clean Ru(0001) surface, reaction Ru(chd)(CO)3 → Ru(chd)(CO)3* (between the inhibitors; Ru(chd)(CO)3 = tricarbonyl(1,3-cyclohexadiene)ruthenium) at a full inhibitor layer of 3-hexyne (bound by hexyne → C6H9* + ½ H2; 3.2 per nm²), less one molecule per cell,, 1.57 nm² cell; optB88-vdW//r²SCAN+rVV10 (remark: not checked against measurements; other bonds change too; the inhibitors move aside, over an unknown barrier); ΔE$_{r}$ for forming the adsorbed products from the non-interacting reactants -2.06 eV
decomposition of the BCl adsorbate to B and Cl adatoms on molybdenum (111); RPBE//rev-vdW-DF2 (remark: not checked against measurements); surface reaction energy ΔE, each adsorbate in its own cell -0.75 eV